DFT results

1. LaScSbTe (space group R3m), on the lattice of LaYSbTe: PBEsol calculated energy gap 0.0 eV
2. HfGeO4 (space group Cmmm): PBEsol static εr 20
3. HfAg2In (space group P2/m): LDA near-Fermi-level density of states (DOS, window half-width ≈ 0.2 eV) 0.456 states/eV per atom, Fermi velocity averaged over the Fermi surface 5.441 10⁵ m/s
4. ordered BeAs0.5P3.5 (space group P1): TM hole effective mass (harmonic mean over directions) 0.412 m_e
5. Al5InAs6 (space group P-31m), uniaxially strained by -2% along [1-100]: HSE06 volume per atom 19 Å³ per atom
6. V2CGe (space group R3m): HSE06 (remark: doubtful: it includes the strain energy of another functional's geometry) relative energy vs. the P63/mmc polymorph 32.89 meV/atom
7. Cu3PS4 (space group P-43m): BLYP formation energy from the elements -0.2 eV atom⁻¹
8. CsRbBi2F8 (space group C2): LDA (remark: doubtful) hole effective mass (harmonic mean over directions) 2.182 m_e